Computed values

## amorphous Si44N62H26 (a model of SiN:H at 20 at.% H concentration), reaction Si-N + H2O → Si-OH + H-N of one molecule with one Si-N bond, one bond chosen as representative, 1.71 Å long, coordination 4 N at the attacked Si and 3 Si at the leaving N, angles to the bond at that N 111° and 131°
PBE0-D3(BJ) on r²SCAN+rVV10 geometries results
remark: the same calculation in r2SCAN+rVV10 missed its lab check on reaction energies; the glass is a bond-switching model; other bonds change too; the attacked bond doesn't fully break
reaction energy (from the free gas and the empty glass, negative if favourable): 1.01 eV

## Ia-3 In2O3 with 9.5×10²⁰ Sb atoms/cm³ occupying 3.12% of the In positions, periodic array of neutral dopants, site beside 6 O, at the undoped r2SCAN lattice, lowest competing form, site symmetry -3
DFT (r2SCAN) results
remark: not checked against measurements
energy relative to the preferred form with site symmetry -3: 0.020 eV
mean nearest-neighbor distance of Sb: 2.162 Å
displacement of Sb from the lattice site: 0.00 Å

## complexed product pair [MoO(CH3)F3···SiF(OSiH3)3] from the reaction of MoOF4 with Si(CH3)(OSiH3)3 in the gas phase, singlet; second reactant: a molecular model of a methyl; surface modeled: a low-k organosilicate
ωB97X-D3(BJ) results
Si-F distance (bond that the reaction forms): 1.62 Å
Si-F Mayer bond order (bond that the reaction forms): 0.96

## ferroelectric LN in R3c, tungsten at the niobium position
DFT (r2SCAN) results
remark: this charge state isn't settled
distance from the W atom to its nearest neighbour, O (charge -1): 1.89 Å
displacement of the W atom from the lattice site (charge -1): 0.11 Å

## the gas-phase ligand exchange NbBr5 + BH3 → NbHBr4 + BH2Br
collision-limit rate theory on PBE0-D3(BJ)//ωB97X-D3(BJ) results
remark: not checked against measurements; no saddle was found, and the real rate may be far lower
log10 of an upper bound on the rate constant in cm³ molecule⁻¹ s⁻¹ (100 °C, high-pressure limit): -9.4
log10 of an upper bound on the rate constant in cm³ molecule⁻¹ s⁻¹ (200 °C, high-pressure limit): -9.3
log10 of an upper bound on the rate constant in cm³ molecule⁻¹ s⁻¹ (300 °C, high-pressure limit): -9.2
log10 of an upper bound on the rate constant in cm³ molecule⁻¹ s⁻¹ (400 °C, high-pressure limit): -9.2

## Y-substituted wurtzite GaN (16.7% cation-site substitution), ε = 0% (biaxial), (0001) film, Ga40Y8N48 SQS supercell, collective wurtzite-to-wurtzite inversion via the layered-hexagonal geometry
HSE06 on r²SCAN+rVV10 geometries results
remark: not checked against measurements
switching barrier: 445.2 meV per formula unit

## amorphous Si3N4, reaction Si-N + H2S → Si-SH + H-N of one molecule with one Si-N bond, at one 1.81 Å bond picked as typical, with the attacked Si bonded to 4 N, and the leaving N to 3 Si at angles of 114° and 125° to the bond
r²SCAN+rVV10 results
remark: a learned potential made the glass; other bonds change too; the highest of 2 saddles; a higher saddle may lie on the way
zero-point correction to the transition-state energy (relative to the free gas and the empty glass): 0.19 eV

## surface reaction Mo(CH2CHCH2)* + H* = Mo* + CH3CHCH2* on the (321) facet of Mo
r²SCAN+rVV10//rev-vdW-DF2 results
remark: the same calculation in rev-vdW-DF2 missed its lab check; the saddle is only one stage's, and another may be higher; DFT didn't follow the whole path
activation barrier from the separately adsorbed reactants: 1.35 eV

## zirconium fluoride in P2_1/c
optB88-vdW//rev-vdW-DF2 results
remark: not checked against measurements
harmonic enthalpy of formation at 298 K (from solid Zr and F2 gas at 1 bar): -3.920 eV/atom

## TiO2 in its rutile form, (100) film at +3% biaxial strain, space group Pnn2, the ideal rutile cell's axes
DFT (LDA) results
remark: not checked against measurements; the cell is polar, so this may be a frozen ferroelectric's response; undoped rutile TiO2 comes out much too soft
ionic polarization from formal charges: 22.1 μC/cm²

## gaseous C4H2, name: butadiyne
CCSD(T)//ωB97X-D3(BJ) results
remark: not checked against measurements; the ion is at best metastable
anion vertical detachment energy: 0.49 eV

## wurtzite Ga0.67Sc0.33N(0001) film sandwiched between N-terminated TaN(111) electrodes under short-circuit conditions, 8-cation-layer film, minority cations ordered in zigzag chains, NaCl-type TaN electrodes strained to the film's lattice, monodomain, sharp interfaces
r²SCAN+rVV10 results
remark: this method missed its lab check; the electrode is strained by up to 6.5%; an electrode reconstructed; includes any change in the interface's bonding
change in the electron barrier on polarization switching (pointing away from the electrode minus toward it): 0.32 eV
change in the electron barrier on polarization switching (pointing away from the electrode minus toward it, scaled to a thick film): 0.32 eV
effective screening length: 0.012 Å

## SiH3 adsorbed on the W(110) surface
optB88-vdW//rev-vdW-DF2 results
remark: the same calculation in rev-vdW-DF2 missed its lab check
formation energy (against SiH4(g) and H2(g)): -2.13 eV

## CHC on TiN(100) with mixed N/Ti termination, 1.07 nm² surface supercell
rev-vdW-DF2 results
work function (0.9 per nm²): 3.73 eV
mean Bader charge per adsorbate (0.9 per nm²): -0.67 e
work function (3.7 per nm²): 4.45 eV
mean Bader charge per adsorbate (3.7 per nm²): -0.60 e

## aqueous ligand exchange [VO(H2O)5]²⁺ + Cl⁻ → [VOCl(H2O)4]⁺ + H2O
LC-ωPBE-D3(BJ)/SMD//B3LYP-D4 with no outer waters results
remark: the same calculation in ωB97M-V/SMD missed its lab check; the method's mean absolute error on like measurements is 8.8 log units
log10 of the binding constant at 25 °C: 10.3

## the gas-phase dissociation MoI⁻ → Mo⁻ + I
ωB97M-V//ωB97X-D3(BJ) results
remark: not checked against measurements; includes a large, rough spin-orbit shift
dissociation energy at 0 K: 3.34 eV